{"formula": "3R-MoS2", "sg": "R3m", "case": "interstitial F", "xc": "HSE06", "remark": "a lower state may be missing; this method missed its lab check", "maximum stable charge state [e]": 1, "lowest stable defect charge state [e]": -1}
{"formula": "non-crystalline InGaZnO4 formed by cooling at 270 kelvin per picosecond", "case": "O atom (bonded to 1 In and 2 Ga at 1.87 to 2.20 Å), pristine, quenched model 2", "xc": "LAK on r2SCAN geometries", "remark": "such values missed their lab check; a learned potential made the glass", "C_Q(¹⁷O) [MHz]": 5.14}
{"formula": "hydrogen-passivated silicon (110) surface outside the reaction site", "case": "reaction SiHCl3(g) → SiHCl2* + Cl* (dissociative adsorption; SiHCl2 goes to the Ge atom and Cl to the Si atom) at two bonded surface atoms (bare Si and bare Ge), A = 1.25 nm² per surface cell", "xc": "HSE06-D3(BJ)//r2SCAN+rVV10 with a CCSD(T) cluster correction", "remark": "not checked against measurements", "adsorption energy prior to reaction, negative for binding [eV]": -0.44, "energy of the product relative to the separated reactants [eV]": -2.25}
{"formula": "V_O defect in the interface region of a-SiO2 on a-InGaZnO4, interface model 2", "case": "5.4 Å into the amorphous SiO2 from interface 1, total charge 0, reaction: Si-Si + a free H atom → Si• + H-Si, or a bridge of H", "xc": "r2SCAN+rVV10", "remark": "one path at one site in one model; a doubtful saddle; no saddle lies above both ends; not checked against measurements", "energy of the transition state relative to the neutral site alone and a free H atom [eV]": -0.05}
{"formula": "clean copper (111) surface", "case": "reaction [C4H9S]* + Hf(OtBu)4 → OtBu* + [C4H9S]Hf(OtBu)3* (Hf(OtBu)4 = tetrakis(tert-butoxo)hafnium) at a full inhibitor layer of butanethiol (bound by BuSH → C4H9S* + ½ H2; 6.1 per nm²), less one molecule per cell,, A = 1.48 nm² per cell", "xc": "r2SCAN+rVV10", "remark": "not checked against measurements; a higher saddle may lie on the way; a surface atom is drawn up, over an unknown barrier; an inhibitor lifts off the surface, over an unknown barrier; an unconfirmed saddle", "ETS relative to the separated reactants [eV]": 2.39, "reaction barrier from the adsorbed state [eV]": 3.27}
{"formula": "TiO2 (anatase, 8 f.u.) with V on 1 of the Ti sites and N on 1 of the O sites", "case": "space group Cm, lowest-energy configuration sampled, fully relaxed at zero pressure", "xc": "PBEsol", "remark": "not checked against measurements", "lowest Γ-point optical phonon frequency (24-atom cell, no LO-TO splitting) [cm-1]": 70, "frequency of the highest zone-center optical mode (24 atoms per cell, no LO/TO splitting) [cm-1]": 985}
{"formula": "HCl/a-HfO2 (coverage 0.8 nm⁻², clean starting surface)", "case": "surface area of 1.20 nm² per cell", "xc": "r2SCAN+rVV10", "remark": "one patch of a glass that a learned potential made", "number of broken back bonds per cell": 0.0}
{"formula": "In2O3(111) (bixbyite, Ia-3, fluorinated surface, 3.4 F/nm²)", "case": "reaction In(CH3)* + F* + Al(CH3)3(g) → In(CH3)2* + AlF(CH3)2(g) at a top In atom (originally bonded to 3 O and 3 F), surface area of 1.78 nm² per cell", "xc": "r2SCAN+rVV10", "remark": "not checked against measurements; a state may be metastable", "reaction energy of the ligand's uptake [eV]": 1.22}
{"formula": "aqueous [GeCl4(OH)(H2O)]⁻", "case": "octahedral, singlet", "xc": "B3LYP-D4/C-PCM with 12 explicit outer waters", "mean length of the Ge–Cl bonds [Å]": 2.343, "mean Ge–O(hydroxido) bond length [Å]": 1.847, "mean bond length ⟨Ge–Ow⟩ [Å]": 1.953, "number of solute–outer water hydrogen bonds with the solute as donor": 2, "no. of H-bonds accepted from outer H₂O": 6}
{"formula": "wurtzite gallium nitride", "sg": "P63mc, hexagonal", "case": "Ir in an interstitial position (Ir_i), spin state with total moment 1 μB for defect charge +2 and 0 μB for defect charge +1", "xc": "HISS", "remark": "one charge is never the lowest (negative U); such values missed their lab check", "reorganisation energy λ for q = +2, starting at the q = +1 equilibrium geometry [eV]": 0.62, "Huang–Rhys S of the final charge state +2 after a vertical transition at the geometry of charge state +1": 14, "effective phonon energy ħΩ in charge state +2, along the +2/+1 configuration coordinate [meV]": 39, "reorganisation energy λ for q = +1, starting at the q = +2 equilibrium geometry [eV]": 0.70, "Huang–Rhys S of the final charge state +1 after a vertical transition at the geometry of charge state +2": 14, "effective phonon energy ħΩ in charge state +1, along the +2/+1 configuration coordinate [meV]": 46}
{"formula": "clean tungsten (110) surface", "case": "reaction MoOCl4 → MoOCl3* + Cl* at a full inhibitor layer of pyridine (bound by pyridine → C5H4N* + ½ H2; 4.7 per nm²), A = 1.48 nm², P = 10 Pa", "xc": "transition-state theory on r2SCAN+rVV10", "remark": "not checked against measurements; each molecule is taken to wait as the bound ion; the adsorbed precursor is ionized, so this holds only at about one per cell; the inhibitors move aside, over an unknown barrier; the product can fall back, so it assumes a further step that takes 1 s; with estimated vibrations", "log10(net TOF / s⁻¹) at 250 °C, without competing reactions": -11.2, "log10(net TOF / s⁻¹) at 400 °C, without competing reactions": -9.0, "log10(net TOF / s⁻¹) at 550 °C, without competing reactions": -7.6}
{"formula": "the reaction Al(CH3CH(CH2)CH3)3* → Al(CH3CH(CH2)CH3)2* + CH3CH(CH2)CH3* on Al-terminated RuAl(100)", "xc": "optB88-vdW//rev-vdW-DF2", "remark": "this method puts whole depositions too far uphill", "reaction energy E_rxn, non-interacting separate adsorbates [eV]": -0.06}